the gas-phase reaction Mo(CO)5 + Si(OH)(CH3)(OSiH3)2 → MoH(OSi(CH3)(OSiH3)2)(CO)5, second reactant: a molecular model of a silanol beside a methyl; surface modeled: a low-k organosilicate / ωB97X-D3(BJ) (remark: the product's new H bridges the metal and a ligand's carbon) / r_H–O (broken bond, product geometry): 2.59 Å / H–O Mayer bond order in the product (broken bond): 0.02 / product Mo-H bond length (bond formed by the reaction): 1.79 Å / BO_Mayer(Mo–H) of the new bond in the product: 0.52 / product Mo-O bond length (bond formed by the reaction): 2.07 Å / BO_Mayer(Mo–O) of the new bond in the product: 0.62
W(110) with 3.5 I per nm² on its terrace, etch step *WI + *I → WI2(g) (the W is an adatom, and takes I from the terrace), 1.13 nm² cell / r2SCAN+rVV10 (remark: not checked against measurements; another form of the site takes a further ligand with no barrier; the open-shell product is less sure) / reaction energy with the separated products as the final state: 7.32 eV
the reaction Al(N(CH3)2)2* → Al(N(CH3)2)* + N(CH3)2* on Al-terminated θ-CuAl2(001) precovered with 13.7 O per nm², 1.46 nm² cell / r2SCAN+rVV10//rev-vdW-DF2 (remark: the same calculation in rev-vdW-DF2 missed its lab check on clean surfaces' barriers; the surface itself rearranges; the layer rearranges into a lower form than its reference; the layer has a lower arrangement that the search missed; the saddle has no imaginary mode on a rigid slab; may include a further rebuilding of the surface) / reverse Ea relative to isolated adsorbed products: 0.60 eV
fragmentation of gaseous LaH₂(OH) into LaH₂ and OH⁻ upon electron capture / CCSD(T)//ωB97X-D3(BJ) (remark: not checked against measurements) / thermochemical onset at 0 K: 3.70 eV
OH-terminated amorphous Ta₂O₅ (4.7 OH nm⁻²), tricarbonyl(2,3-dimethylbutadiene)ruthenium adsorbed, 1.27 nm² supercell / rev-vdW-DF2//r2SCAN+rVV10 (remark: not checked against measurements; one patch of a glass that a learned potential made; the slab has a lower form) / molecular E_ads, negative for exothermic adsorption: -0.97 eV
H-covered Si(001)-2×1 with rebonded SB steps, reaction Si2H6(g) + H* → Si2H5* + H2(g) (exchange with a surface group; the molecule's Si atom gives one of its own H atoms to the leaving group, and takes the surface's) at a surface Si atom that is rebonded to a step, 4.73 nm² cell / ωB97M-V//r2SCAN+rVV10 (remark: not checked against measurements) / E_ads before reaction (negative = bound): -0.53 eV / reaction energy from separated reactants to separated products: -0.28 eV / ΔE_rxn from the separated reactants to the adsorbed products, prior to desorption: -0.37 eV / desorption energy E_des (gaseous product): 0.09 eV
the reaction (CH3)3CN* → CH3C(CH2)(CH3)N* + H* on N-terminated ε-TaN(10-11) / harmonic transition-state theory on rev-vdW-DF2 (remark: this method missed its lab check on barriers) / log10 of the forward rate constant in s⁻¹ at 200 °C: 1.6 / log10 of the forward rate constant in s⁻¹ at 300 °C: 3.4 / log10 of the forward rate constant in s⁻¹ at 400 °C: 4.7 / 300 °C reverse rate constant per site at unit coverages, log10(k/s⁻¹): -0.8
gaseous As4, name: tetraarsenic / ωB97M-V//ωB97X-D3(BJ) / arsenic 4p content of the orbital containing the added electron in the relaxed negative ion: 96 % / root-mean-square radius of the excess electron's orbital at the optimized anion geometry: 2.5 Å
monoclinic hafnium(IV) oxide, F-F pair (F_{O}–F_{O}), charge 0, on the O site with 3 Hf at 2.04 to 2.14 Å, atom: F with 3 Hf at 2.15 to 2.58 Å, 1 F at 2.27 Å and 5 O at 2.50 to 2.72 Å, part of the defect / PBEsol ΔSCF on r2SCAN geometries (remark: such values missed their lab check, which had only other elements) / ΔEB(F 1s) relative to F_O (q = +1): -0.92 eV
amorphous InGaO_x (In/Ga = 1/1), Ga atom (with a share of the trapped electrons; neighbours O at 1.89, 1.93 and 1.96 Å; nearest metal In at 2.77 Å; 1.69 Å from the defect) at an O vacancy holding one H (charge -1; as H on metal; the missing O was bonded to 3 In and 1 Ga; nearest metals Ga at 1.7 Å, In at 1.8 Å, In at 2.5 Å, Ga at 3.6 Å and Ga at 3.7 Å) / r²SCAN (remark: a learned potential made the glass; metals trap two of the electrons, and in HSE06 such forms are almost never as stable as charge +1) / increase in s-electron count within the atomic sphere relative to the same atom without the defect: 0.13
ferroelectric lithium metatantalate, Mg at the Li position (Mg_{Li}) / HSE06 / Mg–O nearest-neighbour bond length for charge +1: 2.04 Å / off-center displacement of Mg (charge state +1): 0.08 Å / Mg–O nearest-neighbour bond length for charge 0: 2.03 Å / off-center displacement of Mg (charge state 0): 0.09 Å
amorphous SiOCN with 11% H (modelled as Si40O40N18C10H14), reaction Si-C + H2O → Si-OH + H-C of one molecule with one Si-C bond, at one 1.98 Å bond picked for a low transition state, with the attacked Si bonded to 3 O and 1 C, and the leaving C to 2 H and 2 Si at angles of 101°, 102° and 140° to the bond, in the product / r2SCAN+rVV10 (remark: the glass is a bond-switching model) / Si···C separation of the attacked centre and the leaving atom: 4.35 Å / Si–O_mol distance at the attacked Si: 1.62 Å / distance d(O–H) between the molecule's O and the H being transferred: 2.22 Å / distance d(C–H) between the leaving and transferred atoms: 1.09 Å
CH₃CH(CH₃)C(CH₃)CH₃* → CH₃C(CH₃)C(CH₃)CH₃* + H* on Ru(101̄1) / rev-vdW-DF2 (remark: this method missed its lab check) / reaction barrier measured from the adsorbed reactant: 0.01 eV
amorphous In-Ga-Zn oxide (In:Ga:Zn = 3:1:2), O atom (bonded to 2 In and 1 Zn at 2.02 to 2.18 Å), defect-free, quenched sample 4 / r2SCAN with semicore states (remark: such values missed their lab check; a learned potential made the glass) / ¹⁷O quadrupole coupling constant (C_Q): 4.84 MHz
polar orthorhombic (Pca21) HfO2 with Sm on 6.25% of the cation sites and compensating vacancies on 1.56% of the O sites, stress-free, one quasi-random Hf30Sm2O63 cell / r2SCAN+rVV10 (remark: not checked against measurements) / lattice parameter a: 5.255 Å / lattice constant b: 5.039 Å / unit-cell dimension along the c axis: 5.079 Å
baddeleyite (zirconium(IV) oxide), Co at the Zr position (Co_{Zr}) / DD-RSH-CAM (remark: the carriers may be the host's own; a charge may not be stable; a further charge may be stable; this method missed its lab check) / highest thermodynamically stable charge state: 3 e
an interstitial N2 molecule in amorphous In-Ga oxide (In:Ga = 3:1), at a site beside a void where it rests at charge 0 as an N2 molecule, with N bonded to no metal, and N bonded to no metal, Fermi level at the conduction band minimum, against N2 gas / HISS (remark: a learned potential made the glass; not checked against measurements; without dispersion; one site in one model) / E_f (q = 0): 1.79 eV
conversion of surface-bound MoO₂Cl₂ and AlH₂ into surface-bound AlH₂Cl and MoO₂Cl on Mo(110) / harmonic transition-state theory on RPBE//rev-vdW-DF2 (remark: close to its periodic image, so may depend on the cell's size; only an estimate, as no saddle converged) / log₁₀(k1/s⁻¹), forward step, per site with θ = 1 for each adsorbed reactant, T = 200 °C: 6.9 / log₁₀(k1/s⁻¹), forward step, per site with θ = 1 for each adsorbed reactant, T = 300 °C: 8.0 / log₁₀(k1/s⁻¹), forward step, per site with θ = 1 for each adsorbed reactant, T = 400 °C: 8.7 / 300 °C reverse rate constant per site at unit coverages, log10(k/s⁻¹): 3.2
amorphous SiO₂ with one OH group per six Si atoms (Si₃₆O₇₅H₆ model), one He atom, guest in the most stable position of one cell, its centre 2.94 Å from the nearest atom of the empty glass, nearest guest–host pair He–O at 2.96 Å / PBE0-D3(BJ) on r2SCAN+rVV10 geometries (remark: not checked against measurements; the glass is a bond-switching model) / dissolution energy (referenced to the free gas, negative if favorable): -0.05 eV
monoclinic HfO₂, space group P21/c, with La on 3.12% and Nb on 3.12% of cation sites, 0 GPa, Hf₃₀LaNbO₆₄ quasirandom supercell, single configuration / HSE06 on r2SCAN+rVV10 geometries (remark: not checked against measurements) / computed band gap Eg (counting any defect levels): 4.52 eV
a-In–Ga–Zn–O with cation ratio In:Ga:Zn = 5:1:3, O atom (bonded to 1 In, 1 Ga and 1 Zn; 3.22 Å from the defect) at an O vacancy (charge +2; the missing O was bonded to 2 In, 1 Ga and 1 Zn; nearest metals In at 2.3 Å, In at 2.3 Å, Zn at 2.5 Å, Ga at 2.9 Å and In at 3.3 Å) / r²SCAN (remark: not checked against measurements; a learned potential made the glass; the structure isn't a minimum in HSE06; includes a lasting rearrangement of the glass; without the cell's charged background, about 0.2 eV higher per unit of positive charge; with the core hole its sign may differ) / O 1s binding energy shift without final-state effects, relative to the O average in the defect-free film: -0.04 eV / initial-state ΔBE(O 1s) vs. the same atom without the defect: -0.04 eV
a-WO₃ surface (4.1 OH nm⁻²) representing the native oxide of tungsten, MoF6 adsorbed, 1.46 nm² supercell / transition-state theory on optB88-vdW//r2SCAN+rVV10 (remark: not checked against measurements; one patch of a glass that a learned potential made) / Arrhenius activation energy of molecular desorption at 250 °C: 0.46 eV / log10[k_des,mol (s⁻¹)] at 150 °C: 9.7 / log10[k_des,mol (s⁻¹)] at 250 °C: 10.8 / log10[k_des,mol (s⁻¹)] at 350 °C: 11.5 / log10[k_des,mol (s⁻¹)] at 450 °C: 12.0
scandium trialuminide (Al₃Sc) in No. 221, Al monovacancy (V_{Al}) / RPBE + dilute-defect thermodynamics (remark: the same calculation in r2SCAN missed its lab check on diffusion in compounds) / E_f^eff (300 °C, stoichiometric): 1.08 eV / effective formation energy at 300 °C with 0.2 at.% excess Al: 1.45 eV / effective formation energy at 300 °C with 0.2 at.% excess Sc: 0.70 eV
aqueous cleavage of the Si-O bond of SiF2-O in the ring SiF2O(SiH2O)4 (a cluster model of SiO2) by H3PO4, associative pathway, 3 additional explicit waters, etchant concentration 1 mol/L / r2SCAN-D4/SMD//B3LYP-D4 (remark: this method missed its lab check) / maximum Gibbs energy rise from the reactants or any minimum to a later transition state at 25 °C: 46.4 kJ mol⁻¹ / decadic logarithm of the Eyring–Polanyi rate per bond in s⁻¹ at 25 °C with etchant at 1 mol dm⁻³: 4.7